First-principles data

rubidium silver niobium sulfide Rb2AgNbS4 in No. 70, (010)-oriented surface, slab thickness = 13.5 Å; rev-vdW-DF2; conduction band minimum below the vacuum level: 3.22 eV
Ni2PTe2 in No. 194, 2D sheet, layer number N = 1; rVV10; enthalpy of formation: -0.12 eV atom⁻¹
intermetallic Cu7Zn in No. 225, neutral C_{i}, supercell of 32 atoms; rev-vdW-DF2; electronic density of states near the Fermi level (within about 0.4 eV): 0.293 states/eV per atom
zirconium tantalum sulfide Zr3TaS8 in No. 166, Nb_{Ta}, 1 of 4 replaced; r2SCAN+D3(BJ); lattice constant a: 7.184 Å; lattice parameter c: 17.88 Å; ⟨d⟩ from the doped site to its 6 NNs: 2.501 Å; relative change in volume per atom: 0.089 %
CuSbS2 in No. 2; LDA; calculated maximum bandgap in the neighbourhood of the Fermi energy: 1.008 eV; calculated ε(lowest unoccupied) − ε(highest occupied): 1.008 eV; vs experiment: CuSbS2 (Pnma): band gap = 1.5 eV (approximate)
intermetallic Ca3Mg2Zn2, (100)-oriented film, with a thickness of about 11 Å, orientation given in the ordered crystal's own axes; LDA; work function Φ: 3.32 eV
Hf2TaTe6 in C2/m, sheet, 1 layer; BEEF-vdW (remark: doubtful: it includes the strain energy of another functional's geometry); enthalpy of formation: -0.54 eV atom⁻¹
A15 Nb3Sn, Cd_{Nb}, 1 of 24 replaced; mBEEF; electronic density of states near the Fermi level (within about 0.4 eV): 0.901 states/eV per atom
FrHClBr in Pm, neutral Fr vacancy, 32-atom cell, from the pure elements; N12 (remark: doubtful: it includes the strain energy of another functional's geometry); formation energy: 4.47 eV
gray Se, Ag_{Se}, 11.1% Ag doping; rev-vdW-DF2; calculated ε(lowest unoccupied) − ε(highest occupied): 0.000 eV
intermetallic Fe7Pt in No. 229, neutral V_{Fe} (next to 8 Fe), supercell of 32 atoms; GAM; electronic density of states near the Fermi level (within about 0.4 eV): 0.705 states/eV per atom; spin polarization ratio near the Fermi energy: -62.84 %; M_tot per cell: 78.13 μ_B; highest spin moment of any atom: 2.957 μ_B
intermetallic Ca3Pd2Au, (110)-oriented film, thickness of about 7 Å, with substitution of the outermost Au by Hg; TM (remark: doubtful); electronic density of states near the Fermi level (within about 0.2 eV): 0.379 states/eV per atom
mercury zinc selenide HgZnSe2 in No. 115, Al_{Zn}, 1 of 8 replaced; HSE06; substitution energy: 0.53 eV
intermetallic Ba2ZnBi2 in No. 15, S_{Bi}, 1 of 12 replaced; PBEsol; substitution energy: -1.01 eV
FrCs3H4O4 in No. 1; PET-MAD-S 1.6 (machine-learned potential); Hill-averaged shear modulus GH: 12.28 GPa; modulus of elasticity (Hill average): 30.92 GPa; highest Γ-point phonon frequency of the simulation cell: 3588 cm⁻¹; excess enthalpy over a mechanical mixture of Cmc21 FrHO and Cmc21 CsHO: 6.995 meV atom⁻¹; Voigt-Reuss-Hill Poisson ratio ν_VRH: 0.260; polycrystalline longitudinal elastic wave velocity vl: 2.732 km/s
lanthanum platinum nitride La2PtN2 in No. 139, (001)-oriented surface, slab thickness = 12.6 Å; PBEsol; γ_surf: 1.45 J m-2